We ran r2SCAN+rVV10 on orthorhombic Ca3SbP (Pmma) and found that its real relative permittivity (n² − k²) at 633 nm is 13 and its Im(ε) at 633 nm is 3.1. We ran r2SCAN+rVV10 on monoclinic C12H15BrN2O2 (P2_1/m) and found that its density-of-states mass of conduction electrons is 8.5 mₑ, its effective density of states for electrons at T = 300 K is 6.2e+20 cm⁻³, its energy difference between the first and second conduction bands is 0.13 eV, its hole effective mass is 7.7 mₑ, its valence band DOS mass is 6.7 mₑ and its VB effective density of states at 300 K is 4.4e+20 cm⁻³. When BaNi(SO4)2 (C2/m) is calculated with r2SCAN+U, the occupation n_5p per Ba atom is 6.0, the Ba 5p-band center vs. VBM (occupied states) is -10.63 eV, the occupation n_3d per Ni atom is 8.2, the Ni 3d-band center vs. VBM (occupied states) is -2.25 eV, the occupation n_3p per S atom is 1.2 and the S 3p-band center vs. VBM (occupied states) is -6.33 eV. We ran r2SCAN shifted to the HSE06 gap on monoclinic SnZnF4 (C2/c) and found that its refractive index at 589 nm for light polarized along b is 1.78, its index of refraction at 589 nm approximately perpendicular to the bc-plane is 1.79 and its principal index of refraction at λ = 589 nm with vibration direction 9° from c is 1.80. When monoclinic Li2VO8P2 (P2_1/c) is calculated with r2SCAN+U, the conduction-band effective mass is 41.00 mₑ. We ran DFT (r2SCAN) on monoclinic Al3Pt2Sc2Si (Cm) and found that its ħω_p is 3.49 eV, its √⟨v_F²⟩ is 5.59 ×10⁵ m/s, its product of electrical resistivity ρ and carrier mean free path λ is 24.9 ×10⁻¹⁶ Ω m², its min. plasma freq. is 2.33 eV, its maximum plasma energy ħω_p is 4.29 eV and its product of resistivity and electron mean free path along the most favourable axis is 16.9 ×10⁻¹⁶ Ω m². We ran DFT (r2SCAN) on orthorhombic FeHo3B7 (Cmcm) and found that its single-crystal elastic constant C44 is 167 GPa, its single-crystal elastic constant C55 is 171 GPa and its single-crystal elastic constant C66 is 167 GPa. We ran DFT (r2SCAN) on monoclinic InNa3As2 (P2_1/c) and found that its mean Bader effective charge QB of Na is 0.82 e, its mean Bader effective charge QB of In is 0.59 e and its mean Bader effective charge QB of As is -1.52 e.